Relaxed structures from a DFT study of interstitial Ru in Ge4SeS3 (P-1)

They can include metastable forms and reference structures, such as a clean host or a free molecule. Learned potentials proposed many of the starting structures, and made any amorphous part.

A periodic cell (Ge72RuS54Se18), relaxed in r2SCAN+rVV10:
145
Lattice="6.8548 8.5378 -10.6638 6.9353 8.5062 10.6651 10.3842 -8.4173 -10.6642" pbc="T T T"
Se 17.786 0.831 -17.634
Ge 14.508 1.208 -17.416
Ge 14.207 -0.889 -14.68
Ge 16.453 1.896 -14.647
Ge 13.056 4.744 -14.62
Ge 18.817 4.784 -14.629
Se 14.394 -3.428 -14.506
S 16.575 -0.526 -14.396
Se 13.192 2.219 -14.385
Se 18.971 2.25 -14.416
S 15.422 5.103 -14.308
S 21.183 5.161 -14.303
S 13.674 -0.613 -12.286
S 10.287 2.251 -12.273
S 16.073 2.255 -12.26
S 11.607 -3.257 -12.173
S 12.562 5.056 -12.245
S 18.332 5.08 -12.248
Ge 11.275 -0.859 -12.087
Ge 13.702 1.826 -11.878
Ge 10.168 4.665 -11.948
Ge 15.945 4.675 -11.948
Ge 12.502 7.459 -11.88
Ge 18.265 7.492 -11.889
Ru 13.491 -2.667 -10.636
Ge 13.046 -4.773 -9.587
Ge 10.452 -7.252 -9.455
Ge 19.672 4.018 -9.458
Ge 9.628 -1.674 -9.4
Ge 17.488 1.142 -9.362
Ge 8.18 3.98 -9.403
Ge 13.839 3.997 -9.417
Ge 16.199 6.813 -9.357
Ge 21.992 6.871 -9.384
Ge 12.725 9.499 -9.356
Ge 11.78 1.052 -9.297
Ge 10.506 6.704 -9.287
S 10.434 -4.871 -9.155
Ge 15.267 -1.831 -9.235
S 12.049 -1.613 -9.094
S 15.142 0.57 -9.088
S 9.38 0.732 -9.102
S 17.302 3.566 -9.088
S 8.096 6.371 -9.071
S 19.603 6.429 -9.092
S 10.368 9.1 -9.066
S 16.074 9.239 -9.075
S 21.863 9.291 -9.102
S 11.515 3.63 -9.03
S 13.827 6.399 -9.047
S 7.477 -4.936 -7.061
S 6.434 0.717 -6.974
S 5.184 6.353 -7.032
S 16.731 6.387 -7.009
Se 9.524 -2.048 -6.883
S 12.185 0.798 -6.881
Se 14.427 3.538 -6.944
Se 8.64 3.552 -6.915
S 10.967 6.376 -6.923
Se 13.194 9.191 -6.869
Se 18.95 9.275 -6.941
Ge 9.849 -4.577 -6.81
Se 15.274 -2.086 -6.8
Ge 5.361 3.944 -6.753
Ge 6.357 -1.688 -6.678
Ge 12.117 -1.637 -6.684
Ge 8.841 1.016 -6.735
Ge 14.583 1.019 -6.686
Ge 11.151 3.965 -6.692
Ge 16.909 3.98 -6.724
Ge 7.555 6.725 -6.728
Ge 13.348 6.675 -6.659
Ge 19.106 6.749 -6.73
Ge 9.899 9.615 -6.725
Ge 15.673 9.68 -6.71
Ge 7.317 4.564 -4.057
Ge 5.047 1.855 -3.981
Ge 10.826 1.891 -3.951
Ge 9.581 7.536 -3.977
Ge 15.343 7.539 -3.977
Ge 11.842 10.322 -3.959
Ge 17.604 10.404 -3.982
Ge 14.207 13.244 -3.96
Ge 8.425 -1.031 -3.931
Ge 14.182 -0.962 -3.895
Ge 16.565 1.965 -3.935
Ge 13.128 4.626 -3.944
Ge 18.821 4.704 -3.939
Se 5.146 -0.657 -3.711
Se 10.934 -0.646 -3.722
Se 16.702 -0.58 -3.728
S 7.422 2.181 -3.666
S 18.934 2.336 -3.658
Se 9.785 5.003 -3.743
S 11.953 7.908 -3.662
S 17.709 7.982 -3.75
Se 14.355 10.711 -3.743
S 13.207 2.237 -3.616
Se 15.618 5.043 -3.609
S 16.575 13.618 -3.647
S 6.848 5.028 -1.664
S 2.263 -0.628 -1.552
S 8.025 -0.632 -1.565
S 4.545 2.232 -1.587
S 10.313 2.199 -1.583
S 12.614 5.076 -1.591
S 9.074 7.845 -1.607
S 14.863 7.907 -1.61
S 11.45 10.71 -1.595
S 13.723 13.548 -1.591
S 13.792 -0.59 -1.538
S 16.102 2.22 -1.546
Ge 4.56 4.59 -1.444
Ge 6.703 7.489 -1.389
Ge 7.934 1.79 -1.291
Ge 13.706 1.84 -1.251
Ge 12.498 7.491 -1.346
Ge 9.069 10.269 -1.264
Ge 14.845 10.32 -1.254
Ge 11.339 13.135 -1.288
Ge 2.139 1.817 -1.244
Ge 10.231 4.626 -1.24
Ge 13.671 15.965 -1.233
Ge 16.096 4.618 -1.011
Ge 11.591 1.127 1.241
Ge 10.96 6.748 1.242
Ge 7.97 3.981 1.264
Ge 13.804 4.076 1.276
Ge 12.93 9.658 1.319
S 7.317 6.369 1.487
S 5.723 3.337 1.649
S 11.476 3.524 1.588
S 13.447 6.471 1.597
S 10.592 9.131 1.56
S 12.732 12.065 1.563
S 2.9 3.463 3.582
S 8.605 3.535 3.627
S 7.595 9.146 3.652
Se 9.801 12.002 3.68
Se 10.669 6.418 3.759
Ge 7.492 6.741 3.921
Ge 9.994 9.464 3.926
Ge 5.193 3.772 4.037
Ge 10.949 3.902 3.964
Ge 9.565 7.486 6.753

A periodic cell (Ge72RuS54Se18, charge -2), relaxed in r2SCAN+rVV10:
145
Lattice="6.8548 8.5378 -10.6638 6.9353 8.5062 10.6651 10.3842 -8.4173 -10.6642" pbc="T T T"
Se 17.849 0.872 -17.769
Ge 14.592 1.187 -17.403
Ge 14.215 -0.894 -14.629
Ge 16.466 1.875 -14.621
Ge 13.081 4.753 -14.623
Ge 18.906 4.788 -14.636
Se 14.371 -3.416 -14.413
Se 13.225 2.225 -14.376
Se 18.984 2.245 -14.434
S 16.599 -0.537 -14.345
S 15.459 5.105 -14.315
S 21.276 5.097 -14.31
S 11.387 -3.469 -12.287
S 10.265 2.257 -12.253
S 16.088 2.269 -12.251
S 12.582 5.075 -12.252
S 18.384 5.086 -12.263
S 13.754 -0.591 -12.248
Ge 10.185 4.663 -11.96
Ge 16.002 4.693 -11.961
Ge 11.361 -1.002 -11.893
Ge 13.706 1.824 -11.89
Ge 12.54 7.49 -11.898
Ge 18.334 7.514 -11.888
Ru 11.139 -5.39 -10.666
Ge 10.647 -7.441 -9.603
Ge 13.1 -4.577 -9.591
Ge 19.704 4.012 -9.46
Ge 9.399 -1.876 -9.379
Ge 15.017 -1.67 -9.413
Ge 17.424 1.138 -9.369
Ge 11.546 1.161 -9.358
Ge 8.193 3.833 -9.411
Ge 13.907 3.999 -9.426
Ge 10.607 6.791 -9.367
Ge 16.257 6.835 -9.367
Ge 21.994 6.926 -9.368
S 9.81 -4.337 -9.091
S 12.675 -2.08 -9.121
S 15.038 0.756 -9.082
S 11.54 3.597 -9.069
S 17.323 3.571 -9.112
S 8.166 6.325 -9.114
S 13.87 6.416 -9.06
S 19.632 6.439 -9.095
S 10.469 9.182 -9.062
S 16.129 9.24 -9.056
S 21.952 9.325 -9.115
S 9.214 0.876 -9.028
S 6.41 0.663 -6.984
S 12.17 0.738 -7.013
Se 14.41 3.594 -6.951
S 5.234 6.362 -7.026
S 11.012 6.386 -6.994
S 16.788 6.391 -7.018
S 7.471 -4.949 -6.898
Se 8.592 3.681 -6.901
Se 13.248 9.238 -6.911
Se 19.023 9.27 -6.939
Se 9.744 -1.923 -6.831
Ge 6.583 -1.756 -6.758
Ge 12.29 -1.672 -6.764
Ge 9.871 -4.501 -6.731
Ge 8.79 1.108 -6.711
Ge 14.536 1.066 -6.716
Ge 5.38 3.942 -6.722
Ge 11.116 3.988 -6.702
Ge 16.923 3.978 -6.743
Ge 13.389 6.719 -6.684
Ge 7.57 6.787 -6.716
Ge 19.155 6.754 -6.72
Ge 9.957 9.654 -6.717
Ge 15.744 9.654 -6.669
Ge 16.634 1.778 -4.027
Ge 10.838 1.868 -3.967
Ge 13.018 4.62 -3.983
Ge 18.831 4.637 -4.011
Ge 9.631 7.518 -3.979
Ge 15.406 7.58 -3.993
Ge 11.882 10.249 -3.982
Ge 8.466 -1.022 -3.942
Ge 14.354 -1.022 -3.944
Ge 5.043 1.876 -3.947
Ge 7.254 4.64 -3.912
Se 15.523 5.038 -3.852
Ge 17.654 10.32 -3.947
Ge 14.187 13.193 -3.884
Se 14.4 10.618 -3.802
Se 5.152 -0.641 -3.702
Se 10.971 -0.646 -3.711
S 13.197 2.229 -3.656
S 19.017 2.237 -3.727
Se 9.769 4.997 -3.735
S 12 7.849 -3.688
S 7.401 2.235 -3.635
S 17.781 7.924 -3.631
S 16.577 13.627 -3.619
S 8.06 -0.61 -1.572
S 13.838 -0.603 -1.567
S 4.545 2.235 -1.555
S 10.336 2.209 -1.589
S 16.131 2.306 -1.641
S 6.887 5.05 -1.559
S 12.647 5.032 -1.617
S 9.142 7.845 -1.61
S 14.912 7.851 -1.642
S 11.454 10.624 -1.609
S 13.803 13.236 -1.564
S 2.38 -0.553 -1.417
Ge 2.219 1.793 -1.413
Ge 15.93 4.695 -1.363
Ge 7.963 1.81 -1.281
Ge 13.741 1.818 -1.261
Ge 12.553 7.446 -1.316
Ge 6.765 7.46 -1.315
Ge 9.094 10.253 -1.288
Ge 14.803 10.31 -1.307
Ge 11.468 13.053 -1.289
Ge 4.468 4.644 -1.177
Ge 10.276 4.625 -1.239
Ge 13.99 15.88 -0.431
Ge 5.977 1.102 1.263
Ge 11.637 1.218 1.252
Ge 14.16 3.901 1.348
Ge 10.492 6.746 1.298
Ge 12.832 9.558 1.33
Ge 8.292 3.89 1.38
S 5.917 3.498 1.602
S 11.517 3.564 1.638
S 8.121 6.324 1.632
S 13.914 6.33 1.556
S 10.429 9.176 1.596
S 12.734 11.982 1.592
S 2.953 3.46 3.553
S 8.708 3.518 3.739
Se 5.166 6.356 3.731
S 7.559 9.169 3.657
Se 9.806 12.048 3.698
Se 10.986 6.386 3.771
Ge 9.945 9.509 3.945
Ge 5.303 3.821 3.953
Ge 11.106 3.844 3.969
Ge 7.67 6.761 3.993
Ge 9.533 7.475 6.825
Se 6.403 7.773 7.127

A periodic cell (Ge72RuS54Se18, charge -1, atomic moments summing to 0.7 μB), relaxed in r2SCAN+rVV10:
145
Lattice="6.8548 8.5378 -10.6638 6.9353 8.5062 10.6651 10.3842 -8.4173 -10.6642" pbc="T T T"
Se 17.822 0.867 -17.774
Ge 14.553 1.192 -17.414
Ge 14.189 -0.878 -14.623
Ge 16.441 1.889 -14.628
Ge 13.064 4.753 -14.629
Ge 18.874 4.801 -14.613
Se 14.337 -3.414 -14.389
S 16.572 -0.527 -14.351
Se 13.201 2.221 -14.379
Se 18.959 2.254 -14.441
S 15.44 5.109 -14.323
S 21.246 5.114 -14.305
S 11.356 -3.456 -12.3
S 10.256 2.251 -12.254
S 16.063 2.273 -12.255
S 12.565 5.066 -12.257
S 13.727 -0.587 -12.25
S 18.358 5.087 -12.249
Ge 10.17 4.657 -11.955
Ge 15.973 4.697 -11.966
Ge 11.331 -0.991 -11.923
Ge 13.684 1.835 -11.894
Ge 12.52 7.483 -11.907
Ge 18.31 7.514 -11.878
Ru 11.126 -5.415 -10.69
Ge 10.642 -7.465 -9.612
Ge 19.676 4.019 -9.458
Ge 12.935 -4.507 -9.442
Ge 9.361 -1.875 -9.392
Ge 15.062 -1.655 -9.404
Ge 11.521 1.166 -9.368
Ge 17.41 1.152 -9.37
Ge 8.163 3.832 -9.418
Ge 13.877 3.999 -9.428
Ge 10.568 6.771 -9.371
Ge 16.22 6.838 -9.37
Ge 21.966 6.924 -9.378
S 9.757 -4.36 -9.114
S 12.693 -2.119 -9.101
S 15.019 0.754 -9.08
S 11.51 3.593 -9.071
S 17.296 3.58 -9.108
S 8.131 6.32 -9.135
S 13.833 6.416 -9.064
S 19.603 6.445 -9.099
S 10.424 9.168 -9.069
S 16.091 9.247 -9.064
S 21.938 9.325 -9.126
S 9.194 0.866 -9.032
S 6.386 0.665 -6.988
S 12.154 0.715 -7.018
Se 14.38 3.592 -6.952
S 5.21 6.361 -7.035
S 10.975 6.379 -6.999
S 16.756 6.395 -7.021
Se 18.989 9.276 -6.953
S 7.42 -4.944 -6.91
Se 15.542 -2.046 -6.918
Se 8.566 3.674 -6.908
Se 13.207 9.243 -6.916
Se 9.722 -1.937 -6.841
Ge 6.551 -1.752 -6.759
Ge 9.822 -4.515 -6.746
Ge 12.259 -1.677 -6.707
Ge 8.767 1.103 -6.714
Ge 14.518 1.065 -6.713
Ge 5.361 3.941 -6.74
Ge 11.085 3.981 -6.699
Ge 16.893 3.984 -6.743
Ge 13.351 6.721 -6.692
Ge 7.545 6.775 -6.737
Ge 19.123 6.759 -6.727
Ge 9.924 9.618 -6.733
Ge 15.698 9.671 -6.683
Ge 16.613 1.791 -3.988
Ge 5.038 1.85 -3.995
Ge 10.852 1.869 -3.955
Ge 12.987 4.604 -3.976
Ge 18.794 4.634 -4.015
Ge 9.594 7.527 -3.969
Ge 15.369 7.598 -3.997
Ge 11.851 10.258 -3.973
Ge 17.628 10.327 -3.952
Ge 8.454 -1.018 -3.948
Ge 14.329 -1.002 -3.917
Ge 7.216 4.631 -3.939
Se 15.483 5.053 -3.861
Ge 14.166 13.199 -3.881
Se 14.37 10.628 -3.795
Se 5.147 -0.66 -3.719
Se 10.965 -0.644 -3.708
S 7.388 2.23 -3.652
S 18.99 2.231 -3.738
Se 9.717 5.005 -3.723
S 11.967 7.855 -3.684
S 13.209 2.225 -3.603
S 17.752 7.926 -3.642
S 16.557 13.618 -3.62
S 8.04 -0.61 -1.578
S 4.537 2.211 -1.595
S 10.315 2.21 -1.587
S 16.157 2.367 -1.59
S 12.606 5.038 -1.611
S 6.8 5.051 -1.569
S 9.095 7.849 -1.607
S 14.881 7.863 -1.644
S 11.431 10.631 -1.605
S 13.778 13.257 -1.558
S 13.82 -0.604 -1.542
S 2.362 -0.555 -1.436
Ge 2.22 1.785 -1.441
Ge 15.894 4.756 -1.384
Ge 7.938 1.807 -1.291
Ge 6.708 7.48 -1.321
Ge 12.516 7.456 -1.317
Ge 9.064 10.263 -1.29
Ge 14.791 10.313 -1.299
Ge 11.437 13.06 -1.285
Ge 13.741 1.81 -1.191
Ge 4.434 4.617 -1.227
Ge 10.242 4.622 -1.232
Ge 13.95 15.864 -0.485
Ge 11.592 1.222 1.242
Ge 5.923 1.098 1.261
Ge 14.079 3.907 1.343
Ge 10.459 6.763 1.281
Ge 12.811 9.56 1.322
Ge 8.214 3.919 1.35
S 5.814 3.511 1.595
S 11.457 3.572 1.628
S 8.082 6.345 1.62
S 13.882 6.335 1.553
S 10.406 9.189 1.589
S 12.706 11.982 1.58
S 2.912 3.467 3.547
S 8.63 3.534 3.71
S 7.537 9.175 3.656
Se 9.785 12.056 3.701
Se 10.953 6.401 3.758
Ge 5.293 3.84 3.949
Ge 9.922 9.519 3.939
Ge 11.034 3.863 3.956
Ge 7.667 6.772 3.991
Ge 9.528 7.463 6.803
Se 6.38 7.79 7.151

A periodic cell (Ge72RuS54Se18, charge +1, atomic moments summing to 0.7 μB), relaxed in r2SCAN+rVV10:
145
Lattice="6.8548 8.5378 -10.6638 6.9353 8.5062 10.6651 10.3842 -8.4173 -10.6642" pbc="T T T"
Se 17.8 0.825 -17.618
Ge 14.547 1.163 -17.398
Ge 14.216 -0.927 -14.693
Ge 16.428 1.875 -14.606
Ge 13.072 4.708 -14.606
Ge 18.802 4.796 -14.606
Se 18.946 2.261 -14.41
S 16.564 -0.543 -14.334
Se 13.184 2.179 -14.337
S 15.432 5.079 -14.291
S 21.174 5.158 -14.324
S 11.538 -3.27 -12.256
S 13.621 -0.695 -12.293
S 16.049 2.241 -12.228
S 10.254 2.271 -12.248
S 12.555 5.055 -12.239
S 18.328 5.091 -12.237
Ge 11.207 -0.871 -12.08
Ge 10.159 4.687 -11.944
Ge 15.94 4.675 -11.93
Ge 12.51 7.465 -11.884
Ge 18.269 7.506 -11.88
Ge 13.683 1.788 -11.835
Ru 13.406 -2.741 -10.785
Ge 12.846 -4.694 -9.503
Ge 19.649 4.029 -9.45
Ge 10.459 -7.343 -9.439
Ge 17.425 1.145 -9.359
Ge 8.127 3.975 -9.416
Ge 13.79 4.057 -9.413
Ge 16.19 6.828 -9.356
Ge 21.981 6.844 -9.386
Ge 9.291 -1.671 -9.346
Ge 11.635 1.141 -9.31
Ge 10.469 6.776 -9.32
Ge 14.695 -1.54 -9.175
S 10.46 -4.911 -9.14
S 9.236 0.736 -9.065
S 14.997 0.754 -9.059
S 17.273 3.56 -9.091
S 8.068 6.387 -9.079
S 19.59 6.446 -9.088
S 10.364 9.218 -9.095
S 16.102 9.251 -9.064
S 21.881 9.269 -9.095
S 12.284 -1.511 -9.029
S 11.45 3.697 -9.028
S 13.803 6.456 -9.045
S 7.58 -4.977 -7.025
S 6.351 0.701 -7.005
Se 20.138 3.639 -6.968
S 5.191 6.342 -7.035
S 16.731 6.394 -7.007
Se 15.474 -2.038 -6.93
S 12.063 0.872 -6.879
Se 8.583 3.587 -6.915
Se 14.367 3.634 -6.93
S 10.919 6.469 -6.946
Se 13.2 9.276 -6.894
Se 18.97 9.3 -6.936
Se 9.648 -2.071 -6.845
Ge 5.338 3.932 -6.76
Ge 9.919 9.652 -6.753
Ge 9.938 -4.602 -6.736
Ge 6.449 -1.703 -6.706
Ge 8.732 1.057 -6.701
Ge 11.089 4.044 -6.688
Ge 16.878 3.993 -6.728
Ge 7.562 6.707 -6.722
Ge 13.302 6.759 -6.658
Ge 19.101 6.766 -6.725
Ge 15.712 9.65 -6.695
Ge 12.134 -1.581 -6.608
Ge 14.44 1.141 -6.619
Ge 5.075 1.819 -4.027
Ge 10.808 1.905 -3.951
Ge 7.305 4.575 -4.02
Ge 18.815 4.693 -4.002
Ge 9.577 7.542 -3.955
Ge 15.307 7.568 -3.961
Ge 17.589 10.416 -3.958
Ge 8.422 -1.048 -3.929
Ge 14.176 -0.97 -3.912
Ge 16.554 1.951 -3.939
Ge 13.084 4.656 -3.911
Se 4.01 4.958 -3.9
Ge 11.819 10.32 -3.937
Ge 14.196 13.242 -3.95
S 17.669 8.004 -3.75
Se 5.161 -0.685 -3.717
Se 10.932 -0.631 -3.713
Se 16.696 -0.583 -3.728
S 7.436 2.179 -3.674
Se 9.777 5.017 -3.709
Se 14.337 10.709 -3.72
S 13.19 2.254 -3.629
S 18.934 2.318 -3.642
Se 15.591 5.059 -3.62
S 11.938 7.917 -3.635
S 16.564 13.625 -3.639
S 2.247 -0.595 -1.564
S 8.031 -0.637 -1.563
S 13.791 -0.586 -1.551
S 4.565 2.195 -1.627
S 10.324 2.201 -1.573
S 16.096 2.233 -1.559
S 6.827 5.003 -1.629
S 12.625 5.071 -1.554
S 9.046 7.858 -1.585
S 14.863 7.913 -1.588
S 11.411 10.72 -1.576
S 13.71 13.559 -1.585
Ge 4.544 4.537 -1.507
Ge 2.164 1.809 -1.289
Ge 7.939 1.788 -1.292
Ge 13.694 1.839 -1.266
Ge 6.672 7.453 -1.317
Ge 12.486 7.496 -1.28
Ge 9.028 10.289 -1.256
Ge 11.318 13.148 -1.297
Ge 10.258 4.615 -1.212
Ge 14.814 10.329 -1.235
Ge 13.648 15.976 -1.237
Ge 16.061 4.625 -1.1
Ge 11.624 1.156 1.249
Ge 10.411 6.798 1.241
Ge 5.9 1.082 1.28
Ge 8.215 3.908 1.328
Ge 13.938 3.997 1.295
Ge 12.771 9.615 1.29
S 5.857 3.489 1.595
S 11.565 3.574 1.599
S 8.019 6.34 1.566
S 13.801 6.397 1.607
S 10.373 9.217 1.576
S 12.674 12.039 1.551
S 2.93 3.532 3.505
S 8.72 3.513 3.685
Se 10.856 6.424 3.735
S 7.527 9.163 3.659
Ge 5.284 3.827 3.917
Ge 7.661 6.767 3.913
Ge 9.909 9.533 3.942
Ge 11.08 3.9 3.975
Ge 9.576 7.483 6.731

A periodic cell (Ge32RuS24Se8, charge +2), relaxed in r2SCAN+rVV10 with forces of up to 0.30 eV/Å left:
65
Lattice="2.3529 -11.3034 -0.0003 -11.5463 -0.0593 -0.0006 -3.515 2.8268 -10.6645" pbc="T T T"
Ge -2.236 -1.764 -9.456
Ge -12.555 -7.532 -9.415
Ge -6.877 -7.429 -9.419
Ge -10.208 -4.717 -9.353
Ge -4.52 -4.611 -9.388
Ge -8.122 -1.579 -9.273
Ge -11.483 1.008 -9.304
Ge -6.027 1.128 -9.206
S -9.25 -7.876 -9.078
S -3.455 -7.879 -9.115
S -12.609 -5.108 -9.104
S -6.919 -4.902 -9.09
S -10.322 -2.227 -9.101
S -4.572 -2.219 -9.112
S -13.926 0.581 -9.08
S -8.478 1.065 -8.945
S -5.265 0.638 -7.088
S -9.732 -5.053 -6.992
S -3.95 -5.025 -7.048
Se -1.704 -2.18 -6.986
Se -7.53 -2.045 -6.981
Se -0.58 -7.809 -6.908
Se -6.436 -7.619 -6.867
S -11.122 0.634 -6.901
Ge -4.992 -1.765 -6.778
Ge -2.836 0.98 -6.752
Ge -9.595 -7.47 -6.694
Ge -3.894 -7.392 -6.669
Ge -7.363 -4.658 -6.748
Ge -1.55 -4.702 -6.749
Ge -10.801 -1.771 -6.652
Ge -8.801 1.145 -6.473
Ge -5.233 -3.857 -4.061
Ge -1.817 -6.879 -3.975
Ge -10.989 -3.951 -3.99
Ge -3.09 -1.165 -4.02
Ge -9.975 -9.55 -3.948
Ge -4.121 -9.425 -3.918
Ge -7.699 -6.711 -3.946
Ge -8.967 -1.112 -3.897
S -2.846 -3.574 -3.828
Se -6.469 -0.649 -3.817
S -7.577 -9.142 -3.682
Se -10.88 -6.473 -3.714
Se -5.164 -6.342 -3.743
Se -12.166 -0.791 -3.725
S -8.661 -3.497 -3.556
S -1.728 -9.251 -3.528
S -4.663 -9.106 -1.566
S -8.004 -6.367 -1.553
S -2.258 -6.348 -1.602
Ge -2.295 -4.018 -1.574
S -0.018 -3.535 -1.62
S -5.664 -3.381 -1.639
S -3.588 -0.857 -1.597
S -9.341 -0.669 -1.551
S 1.206 -9.198 -1.548
Ge -5.996 -0.995 -1.365
Ge -7.068 -9.525 -1.317
Ge -4.68 -6.701 -1.252
Ge -10.391 -6.825 -1.192
Ge -8.081 -3.973 -1.171
Ge -0.164 -1.087 -1.233
Ge -1.155 -9.647 -1.137
Ru -3.773 -2.86 -0.192

A periodic cell (Ge72RuS54Se18), relaxed in r2SCAN+rVV10 with forces of up to 0.12 eV/Å left:
145
Lattice="6.8548 8.5378 -10.6638 6.9353 8.5062 10.6651 10.3842 -8.4173 -10.6642" pbc="T T T"
Ge 17.486 0.907 -20.328
Se 17.79 0.884 -17.736
Ge 14.539 1.148 -17.454
Ge 14.202 -0.895 -14.643
Ge 16.435 1.87 -14.627
Ge 13.044 4.729 -14.624
Ge 18.807 4.789 -14.612
Se 14.333 -3.431 -14.414
S 16.577 -0.539 -14.35
Se 13.184 2.204 -14.375
Se 18.948 2.256 -14.415
S 15.412 5.11 -14.316
S 21.177 5.157 -14.323
S 11.373 -3.447 -12.32
S 13.721 -0.606 -12.27
S 12.551 5.049 -12.257
S 18.325 5.084 -12.251
S 10.259 2.233 -12.234
S 16.041 2.262 -12.25
Ge 11.328 -1 -11.967
Ge 15.936 4.679 -11.956
Ge 13.67 1.814 -11.891
Ge 10.163 4.646 -11.941
Ge 12.498 7.465 -11.898
Ge 18.28 7.503 -11.869
Ru 11.081 -5.561 -10.766
Ge 19.654 4.031 -9.452
Ge 9.318 -1.72 -9.37
Ge 15.085 -1.684 -9.424
Ge 11.528 1.169 -9.36
Ge 17.386 1.154 -9.399
Ge 8.162 3.917 -9.351
Ge 13.855 3.996 -9.425
Ge 16.201 6.82 -9.371
Ge 21.963 6.918 -9.393
Ge 10.477 6.723 -9.322
Ge 12.408 -4.422 -9.156
S 21.88 9.305 -9.151
S 12.677 -2.115 -9.08
S 14.994 0.729 -9.089
S 11.484 3.579 -9.07
S 17.276 3.578 -9.119
S 8.099 6.326 -9.07
S 13.812 6.412 -9.059
S 19.581 6.445 -9.09
S 10.368 9.14 -9.083
S 16.094 9.237 -9.088
S 9.981 -4.368 -9.004
S 9.182 0.826 -9.003
S 6.355 0.683 -6.984
S 12.137 0.721 -7.005
Se 20.137 3.646 -6.966
S 5.181 6.373 -7.045
S 10.972 6.361 -6.961
S 16.727 6.387 -7.024
S 7.402 -4.963 -6.911
Se 15.532 -2.047 -6.941
Se 8.567 3.627 -6.855
Se 14.36 3.589 -6.949
Se 13.191 9.248 -6.92
Se 18.961 9.273 -6.941
Se 9.701 -1.963 -6.817
Ge 16.874 3.979 -6.755
Ge 6.507 -1.724 -6.731
Ge 12.221 -1.653 -6.651
Ge 8.728 1.091 -6.663
Ge 14.507 1.069 -6.726
Ge 5.333 3.967 -6.746
Ge 11.09 3.96 -6.68
Ge 13.34 6.724 -6.689
Ge 7.542 6.774 -6.731
Ge 19.094 6.753 -6.73
Ge 9.871 9.588 -6.749
Ge 15.689 9.659 -6.722
Ge 9.762 -4.546 -6.608
Ge 5.046 1.821 -4.033
Ge 16.586 1.908 -4.01
Ge 18.779 4.679 -4.04
Ge 9.59 7.542 -3.966
Ge 15.361 7.612 -3.993
Ge 8.424 -1.015 -3.937
Ge 14.186 -0.969 -3.933
Ge 10.851 1.883 -3.928
Ge 7.207 4.628 -3.942
Ge 12.973 4.632 -3.941
Ge 11.823 10.313 -3.942
Ge 17.614 10.332 -3.944
Ge 14.189 13.232 -3.938
Se 16.698 -0.587 -3.762
S 18.955 2.256 -3.807
Se 15.463 5.087 -3.817
Se 5.164 -0.694 -3.735
Se 10.943 -0.637 -3.696
Se 9.705 5.022 -3.7
S 11.962 7.904 -3.657
S 17.74 7.931 -3.661
Se 14.338 10.707 -3.726
S 7.384 2.222 -3.641
S 13.214 2.25 -3.551
S 16.565 13.585 -3.639
S 4.496 2.158 -1.651
S 2.242 -0.618 -1.582
S 8.017 -0.626 -1.563
S 13.808 -0.596 -1.552
S 10.293 2.211 -1.583
S 16.167 2.352 -1.596
S 6.751 5.031 -1.571
S 12.59 5.078 -1.58
S 9.086 7.861 -1.604
S 14.876 7.892 -1.623
S 11.421 10.715 -1.577
S 13.72 13.533 -1.583
Ge 2.196 1.736 -1.527
Ge 7.914 1.792 -1.28
Ge 4.385 4.597 -1.264
Ge 15.93 4.749 -1.334
Ge 6.694 7.466 -1.326
Ge 12.493 7.497 -1.304
Ge 9.043 10.283 -1.259
Ge 11.332 13.137 -1.298
Ge 13.729 1.805 -1.155
Ge 10.227 4.631 -1.219
Ge 14.817 10.306 -1.236
Ge 13.64 15.977 -1.212
Ge 10.434 6.792 1.238
Ge 5.853 1.071 1.268
Ge 11.613 1.168 1.253
Ge 8.134 3.93 1.295
Ge 12.794 9.609 1.319
Ge 14.009 3.94 1.38
S 5.727 3.506 1.581
S 11.531 3.561 1.61
S 8.052 6.353 1.562
S 13.868 6.361 1.582
S 10.39 9.212 1.58
S 12.698 12.025 1.578
S 2.841 3.489 3.62
S 7.52 9.169 3.621
S 8.618 3.523 3.652
Se 10.919 6.405 3.727
Ge 5.258 3.854 3.915
Ge 11.005 3.877 3.942
Ge 7.673 6.764 3.928
Ge 9.893 9.535 3.931
Ge 9.587 7.43 6.696

A periodic cell (Ge32RuS24Se8), relaxed in r2SCAN+rVV10:
65
Lattice="2.3529 -11.3034 -0.0003 -11.5463 -0.0593 -0.0006 -3.515 2.8268 -10.6645" pbc="T T T"
Ru -8.848 -5.719 -10.574
Ge -4.594 -4.572 -9.512
Ge -8.012 -1.793 -9.493
Ge -2.292 -1.722 -9.466
Ge -12.564 -7.461 -9.41
Ge -6.786 -7.516 -9.353
Ge -5.67 1.029 -9.37
Ge -11.478 1.057 -9.41
Ge -10.358 -4.587 -9.161
S -3.385 -7.849 -9.074
S -7.016 -5.126 -9.062
S -10.413 -2.226 -9.105
S -4.67 -2.175 -9.104
S -13.873 0.643 -9.086
S -8.061 0.641 -9.082
S -9.167 -7.803 -9.012
S -12.661 -5.02 -9.029
S -4.047 -5.01 -7.093
Se -1.783 -2.097 -6.956
S -10.925 0.628 -7.049
S -5.144 0.621 -7.006
Se -0.558 -7.773 -6.929
S -9.813 -5 -6.875
Se -7.538 -2.185 -6.928
Se -6.279 -7.855 -6.844
Ge -3.793 -7.388 -6.697
Ge -1.708 -4.611 -6.659
Ge -10.819 -1.756 -6.717
Ge -5.019 -1.802 -6.71
Ge -8.528 0.924 -6.722
Ge -2.767 0.995 -6.704
Ge -9.623 -7.418 -6.607
Ge -7.434 -4.668 -6.634
Ge -3.998 -9.564 -4.088
Ge -8.819 -1.139 -4.027
Ge -9.908 -9.528 -3.911
Ge -7.634 -6.758 -3.894
Ge -1.952 -6.718 -3.882
Ge -5.354 -3.953 -3.914
Ge -11.146 -3.844 -3.935
Ge -3.152 -1.117 -3.924
S -1.628 -9.14 -3.756
Se -6.299 -0.85 -3.837
Se -10.99 -6.367 -3.73
Se -12.162 -0.747 -3.741
S -7.476 -9.187 -3.627
Se -5.16 -6.501 -3.598
S -8.764 -3.51 -3.648
S -2.978 -3.52 -3.635
S -4.221 -9.718 -1.691
S 1.178 -9.113 -1.588
S -8.153 -6.297 -1.563
S -5.845 -3.546 -1.605
S -0.054 -3.446 -1.567
S -9.279 -0.671 -1.588
S -3.53 -0.635 -1.575
Ge -6.641 -9.669 -1.526
S -2.317 -6.343 -1.504
Ge -1.286 -9.518 -1.384
Ge 1.048 -6.702 -1.257
Ge -8.198 -3.891 -1.298
Ge -2.441 -3.948 -1.279
Ge -5.942 -1.014 -1.274
Ge -0.147 -1.031 -1.253
Ge -4.853 -6.478 -1.012
